Calculated properties

| Formula | Space group | Theory | r2SCAN-calculated gap including spin-orbit effects [eV] | experiment |
|---|---|---|---|---|
| C10H11BrClNO3 | P21 | r2SCAN+SOC | 3.84 | - |
| C12H12CdI2N2 | C2/c | r2SCAN+SOC | 2.35 | - |
| Cl6 Hg1 In1 K1 | P-31c | r2SCAN+SOC | 3.34 | - |
| Co1 Ga1 La2 O6 | R-3 | r2SCAN+SOC | 1.50 | - |
| HgCo2S4 | Fd-3m | r2SCAN+SOC | 0.65 | - |
| Mg1 Nb2 Rh3 Sb3 | Cc | r2SCAN+SOC | 0.87 | - |
| Br6 Pb1 Sn2 | R-3m | r2SCAN+SOC | 2.03 | - |
| C8H8N2O | P-1 | r2SCAN+SOC | 2.72 | - |
| ordered Sb2Se0.75S2.25 | P-1 | r2SCAN+SOC | 1.28 | - |
| (N2H5)2(C2N8) | P-1 | r2SCAN+SOC | 4.49 | - |
| InSI | P21/c | r2SCAN+SOC | 2.19 | - |
| Au2 Ge1 Se4 Sr1 | I222 | r2SCAN+SOC | 0.71 | - |
| As3 Ge1 Si2 | C2/m | r2SCAN+SOC | 0.92 | - |
| LaAuTe2 | Pm | r2SCAN+SOC | 0.28 | - |
| CsCl-type RbBr | Pm-3m | r2SCAN+SOC | 4.94 | RbBr (Fm-3m): band gap = 7.7 eV (single crystal) |
| Ba2 Cl2 Mg1 O2 | I4/mmm | r2SCAN+SOC | 3.81 | - |
| Br1 Cl1 I2 | Cmc2_1 | r2SCAN+SOC | 1.75 | - |
| Cu1 K1 Se3 Ti1 | P2_1/m | r2SCAN+SOC | 0.17 | - |
| C5H9LuN2O8 | C222_1 | r2SCAN+SOC | 4.99 | - |
| Bi1 Cs2 Na1 | P6_3/mmc | r2SCAN+SOC | 0.12 | - |
| Cl5 H1 Rb6 | C2/m | r2SCAN+SOC | 4.17 | - |
| Ag2 Br4 Na1 Rb1 | I222 | r2SCAN+SOC | 1.85 | - |
| Cl5 Cs1 Pd2 | Pnma | r2SCAN+SOC | 1.52 | - |
| CsYGeCl6 | P312 | r2SCAN+SOC | 4.27 | - |